DFT results

## monoclinic hafnium(IV) oxide in P2₁/c, #14, substitutional Se on the O site, in its lowest form at each charge
HSE06 results
remark: not checked against measurements
lowest principal value of the elastic dipole (positive if it expands the crystal) (charge 0): -1.1 eV
middle principal value of the elastic dipole (positive if it expands the crystal) (charge 0): 11.3 eV
highest principal value of the elastic dipole (positive if it expands the crystal) (charge 0): 29.2 eV

## α-Al2O3 in R-3c, interstitial Mg, in the lowest form on its migration path
PBEsol results
remark: not checked against measurements
lowest principal value of the elastic dipole (positive if it expands the crystal) (charge +2, Fermi level at the valence band top): 6.1 eV
middle principal value of the elastic dipole (positive if it expands the crystal) (charge +2, Fermi level at the valence band top): 6.1 eV
highest principal value of the elastic dipole (positive if it expands the crystal) (charge +2, Fermi level at the valence band top): 37.0 eV

## wurtzite gallium mononitride in P6₃mc, #186, substitutional Li on the Ga site paired with substitutional O on the N site, in its lowest form at each charge
r2SCAN results
remark: not checked against measurements
lowest principal value of the elastic dipole (positive if it expands the crystal) (charge -1, Fermi level at the valence band top): -0.8 eV
middle principal value of the elastic dipole (positive if it expands the crystal) (charge -1, Fermi level at the valence band top): -0.2 eV
highest principal value of the elastic dipole (positive if it expands the crystal) (charge -1, Fermi level at the valence band top): 1.1 eV

## diamond cubic elemental silicon, interstitial As, in its lowest form at each charge
DD-r2SCAN results
lowest principal value of the elastic dipole (positive if it expands the crystal) (charge +1, Fermi level at the valence band top): 10.6 eV
middle principal value of the elastic dipole (positive if it expands the crystal) (charge +1, Fermi level at the valence band top): 11.0 eV
highest principal value of the elastic dipole (positive if it expands the crystal) (charge +1, Fermi level at the valence band top): 21.7 eV

## beta-trisilicon tetranitride, substitutional Sc on the Si site, in its lowest form at each charge
DD-r2SCAN results
remark: the supercell may bias an open shell's anisotropy; not checked against measurements
lowest principal value of the elastic dipole (positive if it expands the crystal) (charge 0): 15.8 eV
middle principal value of the elastic dipole (positive if it expands the crystal) (charge 0): 20.4 eV
highest principal value of the elastic dipole (positive if it expands the crystal) (charge 0): 25.3 eV

## alpha-quartz SiO2 in P3221, Cr on Si's site, in its lowest form at each charge
r2SCAN results
remark: the supercell may bias an open shell's anisotropy; not checked against measurements
lowest principal value of the elastic dipole (positive if it expands the crystal) (charge 0): 0.3 eV
middle principal value of the elastic dipole (positive if it expands the crystal) (charge 0): 1.2 eV
highest principal value of the elastic dipole (positive if it expands the crystal) (charge 0): 2.8 eV

## indium gallium zinc oxide in P2/m, #10, substitutional Mg on the Zn site, with its cations ordered, in its lowest form at each charge
r2SCAN results
remark: not checked against measurements
lowest principal value of the elastic dipole (positive if it expands the crystal) (charge 0): -1.0 eV
middle principal value of the elastic dipole (positive if it expands the crystal) (charge 0): -0.3 eV
highest principal value of the elastic dipole (positive if it expands the crystal) (charge 0): 0.1 eV

## 4H-SiC in P63mc, Hf on Si's site, in its lowest form at each charge
DD-r2SCAN results
remark: not checked against measurements
lowest principal value of the elastic dipole (positive if it expands the crystal) (charge 0): 10.9 eV
middle principal value of the elastic dipole (positive if it expands the crystal) (charge 0): 16.8 eV
highest principal value of the elastic dipole (positive if it expands the crystal) (charge 0): 16.8 eV

## monoclinic ZrO2 in P21/c, interstitial Ge, in the lowest form on its migration path
HSE06 results
remark: a rival form or path lies close; not checked against measurements
lowest principal value of the elastic dipole (positive if it expands the crystal) (charge +4, Fermi level at the valence band top): 4.0 eV
middle principal value of the elastic dipole (positive if it expands the crystal) (charge +4, Fermi level at the valence band top): 19.5 eV
highest principal value of the elastic dipole (positive if it expands the crystal) (charge +4, Fermi level at the valence band top): 26.8 eV

## cubic scandium sesquioxide, substitutional Mg on the Sc site, in its lowest form at each charge
HSE06 results
remark: not checked against measurements
lowest principal value of the elastic dipole (positive if it expands the crystal) (charge -1, Fermi level at the valence band top): -1.3 eV
middle principal value of the elastic dipole (positive if it expands the crystal) (charge -1, Fermi level at the valence band top): -1.3 eV
highest principal value of the elastic dipole (positive if it expands the crystal) (charge -1, Fermi level at the valence band top): -0.1 eV

## wurtzite aluminium nitride in P6₃mc, #186, substitutional Li on the Al site paired with a N vacancy defect, in its lowest form at each charge
DD-r2SCAN results
remark: not checked against measurements
lowest principal value of the elastic dipole (positive if it expands the crystal) (charge -1, Fermi level at the valence band top): -6.7 eV
middle principal value of the elastic dipole (positive if it expands the crystal) (charge -1, Fermi level at the valence band top): 4.2 eV
highest principal value of the elastic dipole (positive if it expands the crystal) (charge -1, Fermi level at the valence band top): 7.1 eV